rev-vdW-DF2//r2SCAN+rVV10 run on initially unpassivated silicon (111), 2×2 adatom model with rest atoms, after adsorbing 1.3 iodine atoms per nm², removal of one surface atom as SiI2(g), 1.53 nm² surface cell (remark: not checked against measurements; a rebuilt layer, which a real surface needn't reach; an upper bound) finished: minimum removal energy over the sites sampled, any ligands coming from the surface = 5.08 eV
rev-vdW-DF2 with HSE06 band edges run on ordered Hf0.5Zr0.5O2 [P21], Rh substituting for Zr, ordered structure, atoms exchanged with the bulk elements (remark: not checked against measurements) finished: formation energy (EF = Eg/2) = 9.02 eV, ground-state defect charge for EF − EV = Eg/2 = -1 e
r²SCAN run on theta-Al2O3 [C2/m], vacancy of Al, on the Al site with 4 O neighbours at a mean 1.77 Å, net spin 3 μB at charge 0 and 2 μB at charge -1 (remark: the spin is unsure; such energies were too low in their lab check) finished: vertical photoluminescence energy for electron capture at charge 0 = 4.09 eV, vertical excitation energy from the VBM to the defect level, initial charge state 0 = 1.48 eV
r2SCAN+rVV10 run on hydroxylated α-cristobalite SiO2(101) (single silanols, 4.9 OH/nm²), As atom (in a molecule with no bond to the surface; bonded to 3 C) of intact adsorbed AsEt3, adsorption density 0.61 nm⁻² finished: d_As-C = 1.97 Å, height along the surface normal, measured from the adsorbate-free slab's topmost heavy atom = 2.2 Å
DD-RSH-CAM run on α-Bi2Se3, Be substituting for Bi (remark: a charge may not be stable; a further charge may be stable; this method missed its lab check) finished: most positive stable charge state = 1 e, minimum stable charge state = -1 e
r²SCAN run on non-crystalline Ga-Zn oxide of metal composition Ga:Zn = 1:2, O atom (bonded to 1 Ga and 2 Zn; 3.05 Å from the defect) at an O vacancy holding one H (charge -1; as H on metal; the missing O was bonded to 1 Ga and 2 Zn; nearest metals Zn at 1.4 Å, Ga at 1.6 Å, Zn at 2.3 Å, Zn at 3.2 Å and Zn at 3.3 Å) (remark: not checked against measurements; a learned potential made the glass; metals trap two of the electrons, and in HSE06 such forms are almost never as stable as charge +1; without the cell's charged background, about 0.2 eV higher per unit of positive charge; with the core hole its sign may differ) finished: initial-state chemical shift of the O 1s binding energy from its mean in the defect-free film = 0.03 eV, O 1s BE shift (initial state only, same atom, defective minus pristine) = -0.07 eV
r2SCAN+rVV10 run on SiH2(NEt2)2 adsorbed on bare β-Ga2O3(010), coverage 0.49 per nm², intact (remark: partly dissociated, with a bond stretched by over 18%; the surface is metastable, as it has a lower form; at best metastable, as a reacted form is lower in r2SCAN+rVV10) finished: shortest adsorbate–surface Si–O distance = 1.75 Å, shortest adsorbate–surface N–Ga distance = 2.00 Å, shortest adsorbate–surface H–Ga distance = 1.65 Å, largest change in Si-N bond length on adsorption = 0.287 Å, largest change in Si-H bond length on adsorption = 0.278 Å, largest change in C-N bond length on adsorption = 0.046 Å
r2SCAN+rVV10 run on bare C54-phase TiSi2(001), surface Si atom (bonded to H, Si and 4 Ti, and to Al of the adsorbate; 0.1 Å above the adsorbate-free surface's top heavy atom) beside reacted AlHMe2 (split into C2H6Al (on Si and Ti) and H (on Si and Ti)), adsorption density 0.64 nm⁻² (remark: the thin slab distorts; the surface is metastable, as it has a lower form; other products may be lower) finished: d_Si-H = 1.67 Å, internuclear distance of the silicon-silicon bond = 2.52 Å, shortest Si-Ti bond distance = 2.56 Å, distance from Si to its farthest bonded Ti neighbor = 2.96 Å, bond length between surface Si and adsorbate Al = 2.47 Å
r2SCAN+rVV10 run on monoclinic P21/c HfO2 co-doped with Mg (6.25%) and W (6.25%) on the cation sublattice, fully relaxed, single Hf28Mg2W2O64 SQS (remark: not checked against measurements) finished: total energy difference with respect to the polar Pca2_1 polymorph = -38.8 meV per formula unit
PBEsol on HSE06 geometries run on monoclinic ZrO2 [P21/c], Te substituting for O, charge +1, spin 1/2, on the O site with 3 Zr at a mean 2.09 Å, about C1 symmetry, nucleus: O with 4 Zr at 2.18 to 2.30 Å and 1 O at 2.51 Å, 2.88 Å from the atom with the most spin (remark: this charge is never the stable one; the sign means little, as η is near 1) finished: e²qQ/h for ¹⁷O = -0.66 MHz
DD-PBE0 on HSE06 geometries run on wurtzite AlN [P63mc], Y on Al's site next to a vacancy of N, charge 0, spin 1/2, about Cs symmetry finished: summed spin population Σρ(Al) = 0.51 electrons, summed spin population Σρ(N) = 0.24 electrons, summed spin population Σρ(Y) = 0.24 electrons
RPBE+D4 run on Cl diffusion along the coincidence interface of Ir(111) with two sheets of graphene, 13:16 surface unit cell match, twist angle 13.9°, graphene strain -0.5% and -0.5% (remark: the same calculation in r2SCAN missed its lab check; an idealized interface; its electronic state is unsure; its dispersion energy is unsure) finished: Em of the Cl–vacancy complex on Ir sites, ∥ [-101] = 2.13 eV, Em of the Cl–vacancy complex on Ir sites, ∥ [1-21] = 2.13 eV, migration energy of the Cl interstitial or interstitialcy along [-101] = 0.59 eV, migration energy of the Cl interstitial or interstitialcy along [1-21] = 0.59 eV
r²SCAN run on a-InGaZnO (In:Ga:Zn = 3:1:1), O atom (bonded to 1 In, 1 Ga and 1 Zn; 1.72 Å from the defect) at interstitial H (charge -1; as a hydroxyl; nearest metals Ga at 2.4 Å, In at 2.5 Å, In at 2.6 Å, Ga at 2.9 Å and In at 3.1 Å) (remark: such values missed their lab check; a learned potential made the glass; it may ionize in a larger cell; metals trap two of the electrons, and in HSE06 such forms are almost never as stable as charge +1; includes a lasting rearrangement of the glass) finished: NQCC C_Q for ¹⁷O = 5.05 MHz, asymmetry ηQ of the quadrupole coupling tensor = 0.82
TASK run on Ca_Ga substitutional defect near the Al2O3/GaN(0001) interface, depth 3.3 Å in the GaN, Ga-polar (0001) face against Al2O3, interface 1 (remark: one site in one model; shallow levels aren't counted) finished: stable defect charge at EF − EV = 0, with EV that of GaN = 0.00 e, charge state with the lowest formation energy for EF at the CBM of GaN = -1 e
r²SCAN run on zinc-blende GaP [F-43m], N on P's site next to Si on Ga's site, charge -1, Cs symmetry, atom: the defect's Si, with 1 N, 2 P and 1 Ga as neighbours finished: on-site force constant along the stiffest axis (all other atoms fixed) = 22.8 eV/Å², second-largest eigenvalue of the single-atom Hessian (all other atoms frozen) = 9.79 eV/Å², lowest eigenvalue of the single-atom Hessian (all other atoms frozen) = 8.73 eV/Å²
RPBE//r2SCAN+rVV10 run on fluorinated In2O3(111) surface of the bixbyite phase at a F coverage of 3.4 nm⁻², ligand transfer F* + AlCl(CH3)2 → CH3* + AlFCl(CH3), which hands CH3 to a top In atom (originally bonded to 3 O and 3 F; already with 2 CH3 in place of as many F; already 2.7 Å from its original site), 1.78 nm² surface cell (remark: not checked against measurements; other bonds change too) finished: ΔE_rxn (separated reactants → separated products) = -0.13 eV, reaction energy before product desorption, relative to the separated reactants = -1.10 eV, desorption energy (E_des) of the gas-phase product = 0.97 eV
r2SCAN+rVV10 run on one Ta atom adsorbed on the Mo(110) slab with an applied equibiaxial tensile strain of 3% finished: adatom–Mo bond length (shortest) at the most stable site = 2.47 Å, zad − z_top(clean) at the lowest-energy site = 1.82 Å, net atomic charge from Bader analysis at the most stable site = 0.21 e, abs(ms) of the adatom from Hirshfeld partitioning, lowest-energy adsorption site = 0.00 μB
r2SCAN+rVV10 run on Ge(001)-2x1:H, reaction Ga(CH3)3(g) + H* → Ga(CH3)2* + CH4(g) (exchange with a surface group; the two bonds swap partners) at a surface Ge atom, 2.56 nm² surface cell (remark: not checked against measurements) finished: energy of adsorption before reaction, with negative values for bound states = -0.47 eV, ΔE_rxn from the separated reactants to the separated products = -1.14 eV, reaction energy ΔE, separated reactants → adsorbed products (before desorption) = -1.33 eV, E_des of the gaseous product = 0.19 eV
r2SCAN ΔSCF on r2SCAN+rVV10 geometries run on (OH + H)/Si0.5Ge0.5(100) (Si–OH and Ge–H on each dimer, alternate sides of the row), surface Si atom (bonded to 2 Si and Ge, and to O of the adsorbate; 2.8 Å below the adsorbate-free surface's top heavy atom) beside reacted RuO4 (split into O2Ru (on Ge and Si), O (on Si) and O (on Ge and Si)), adsorption density 0.82 nm⁻² (remark: its lab check passed, but had no case like this; one random arrangement of the alloy; other products may be lower) finished: Si 2p3/2 binding energy (referenced to the vacuum level of the adsorbate-free surface, calibrated to one measured line) = 104.73 eV, Si 2p3/2 BE shift from the substrate signal = 1.09 eV, initial-state Si 2p3/2 chemical shift referenced to the substrate signal = 0.77 eV, final-state term of ΔEB(Si 2p3/2) relative to the substrate peak = 0.32 eV
r2SCAN+rVV10//rev-vdW-DF2 run on SiH3 adsorbed on Si-terminated IrSi(011) (axes b < a < c) precovered with 8.9 CH3 per nm², surface cell area 1.57 nm² (remark: the same calculation in rev-vdW-DF2 missed its lab check on clean surfaces; an adsorbed state may be short-lived; the layer has a lower arrangement that the search missed) finished: E_ads − E_ads(clean surface), positive if weaker = 0.65 eV
PBEsol at r2SCAN's lattice run on 4H-SiC [P63mc], C on Si's site next to Mg on Si's site, 4H polytype, charge +1, Cs symmetry (remark: the ground state's spin is unsure) finished: minimum C-C bond distance at the defect site = 1.432 Å
r2SCAN molecular dynamics run on initially bare amorphous InGaZnO4, then modified (added HBr: 6.0 per nm²), recoil ejection of Br from the surface, kick along the outward normal to the Br atom, which has 1 Br-Zn bond to the surface and is outermost, 1.16 nm² cell at 0 K (remark: not checked against measurements; a learned potential made the glass; from the kinematics of one elastic head-on hit from behind, so not a sputtering threshold) finished: kinematic minimum of the He ion energy for producing the threshold recoil = 26.8 eV, kinematic minimum of the Ne ion energy for producing the threshold recoil = 7.57 eV, kinematic minimum of the Ar ion energy for producing the threshold recoil = 5.49 eV, kinematic minimum of the Kr ion energy for producing the threshold recoil = 4.88 eV, kinematic minimum of the Xe ion energy for producing the threshold recoil = 5.18 eV, minimum electron kinetic energy needed to reach the recoil threshold = 154 keV
RPBE//rev-vdW-DF2 run on CH3C(C)CH3(ads) → CH3C(C)CH2(ads) + H(ads) on RuAl(110) with mixed Al/Ru termination finished: barrier height from the adsorbed reactant to the transition state = 0.78 eV
PBE0-D3(BJ)//ωB97X-D3(BJ) run on product complex of the gas-phase protolysis Rh(MeCp)(chd) + N2H4 → Rh(NH2NH)(chd) + MeCpH, singlet; MeCpH: 1-methylcyclopentadiene, chd: 1,3-cyclohexadiene (remark: not checked against measurements) finished: relative enthalpy ΔH at 298 K (isolated reactants taken as zero) = 90.6 kJ mol⁻¹
r²SCAN run on La-doped polar orthorhombic HfO2 (Pca2₁) with La on 6.25% of cation sites and charge-compensating vacancies on 1.56% of O sites, ε = +2% (biaxial), (001) film, Hf30La2O63 SQS supercell, uniform P reversal, oxygen moving across the cation planes via a Pbcm structure (remark: the same calculation in r2SCAN+rVV10 missed its lab check; real films switch at far lower fields) finished: intrinsic coercive field for forward switching, from the steepest slope of the energy path = 17.7 MV/cm, intrinsic Ec from the steepest slope of the path (backward) = 17.8 MV/cm
HISS run on missing O atom with F added, near the boundary of amorphous HfO2 on amorphous InGaZnO4, 2.0 Å from interface 2 on the amorphous InGaZnO4 side (remark: one site in one model; shallow levels aren't counted) finished: charge state stable throughout the band gap of amorphous InGaZnO4 = 1 e
B3LYP-D4/C-PCM with no outer waters run on [Co(C2O4)(OH)(H2O)3]⁰(aq), octahedral, singlet, ligand bound by 2 carboxyl O; ligand, in any protonation state: oxalate finished: highest harmonic frequency = 3792 cm-1
LAK on r2SCAN geometries run on a-InGaZnO (In:Ga:Zn = 1:4:1), Ga atom (bonded to 5 O at 1.84 to 2.23 Å), pristine, quenched model 8 (remark: such values missed their lab check; a learned potential made the glass) finished: ⁷¹Ga quadrupole coupling C_Q (eQV_zz/h) = -24.1 MHz
LAK on r2SCAN geometries run on amorphous In-Ga-Zn oxide (In:Ga:Zn = 5:1:3), O atom (bonded to 2 In and 2 Zn; 1.72 Å from the defect) at interstitial H (charge -1; as a hydroxyl; nearest metals In at 2.3 Å, Zn at 2.5 Å, In at 2.5 Å, In at 2.7 Å and Zn at 3.0 Å) (remark: such values missed their lab check; a learned potential made the glass; metals trap two of the electrons, and in HSE06 such forms are almost never as stable as charge +1; includes a lasting rearrangement of the glass) finished: NQCC C_Q for ¹⁷O = 2.71 MHz
PBE0-D3(BJ)/SMD//B3LYP-D4 run on H3PO4-aided hydrolytic Si-O bond rupture in SiF3-OGe(OH)3 in water, a cluster model of SiGe's oxide, 3 additional explicit water molecules, 1 M etchant, associative mechanism (remark: this method missed its lab check) finished: Gibbs energy ΔG of the post-reactive complex relative to the reactants at infinite separation (25 °C) = 21.8 kJ mol⁻¹
DD-r2SCAN + one-dimensional multiphonon theory with HSE06 coupling run on antiferrodistortive SrTiO3, Rh substituting for Ti, total spin moment of 3 μB in the +2 charge state and 2 μB in the +1 charge state (remark: the carrier changes its orbital on the way; depends on the cell's size; may include a distortion of the host itself; such values missed their lab check badly, and real capture can be far faster) finished: hole trapping cross-section at 300 K, direct multiphonon mechanism, trap charge +1 before capture = 2.1e-15 cm²
harmonic transition-state theory on rev-vdW-DF2 run on reaction CO* → C* + O* on Al/Co-terminated CoAl(110) precovered with 6.6 AlCl per nm², surface cell area 0.91 nm² (remark: this method missed its lab check on clean surfaces' barriers) finished: log10(k1/s⁻¹), forward step, T = 200 °C = -10.0, log10(k1/s⁻¹), forward step, T = 300 °C = -6.2, log10(k1/s⁻¹), forward step, T = 400 °C = -3.5, log10 of the reverse rate constant in s⁻¹ at 300 °C, per site at unit coverages = -0.5